## amorphous phase of InGaZnO<sub>4</sub> (3 K/ps quench), Zn atom (bonded to 4 O at 1.89 to 2.06 Å) (the lower in coupling of 2 such), melt-quench model no. 4, without defects
r2SCAN with semicore states results
remark: such values missed their lab check; a learned potential made the glass
⁶⁷Zn quadrupole coupling constant (C_Q): -22.5 MHz